Simulation summary

interstitial O near the interface of a-SiO<sub>2</sub> on a-InGaZnO<sub>4</sub> (interface model 2), on the a-SiO<sub>2</sub> side, 1.9 Å from interface 2, bonds: 1 O at charge +1, 1 In and 1 Si at charge -2 / DFT-HSE06 (remark: one site in one model; shallow levels aren't counted; includes a wider rearrangement of the stack; the defect moves or rebonds away from this site) / stable charge state at the a-InGaZnO<sub>4</sub> VBM: 1 e / stable charge state at the CBM of amorphous InGaZnO<sub>4</sub>: -2 e
Al_Ga near the a-Al<sub>2</sub>O<sub>3</sub>/a-InGaZnO<sub>4</sub> interface, within a-InGaZnO<sub>4</sub>, 0.3 Å beyond interface 2, first shell of 5 O / DFT-HSE06 (remark: one site in one model; shallow levels aren't counted) / stable charge state at the a-InGaZnO<sub>4</sub> VBM: 2 e / stable charge state at the CBM of amorphous InGaZnO<sub>4</sub>: 0.00 e
Ga_Hf near the a-HfO<sub>2</sub>/a-InGaZnO<sub>4</sub> interface, within a-HfO<sub>2</sub>, 2.0 Å beyond interface 2, first shell of 6 O / TASK (remark: one site in one model; shallow levels aren't counted) / stable charge state at the a-InGaZnO<sub>4</sub> VBM: 1 e / stable charge state at the CBM of amorphous InGaZnO<sub>4</sub>: -1 e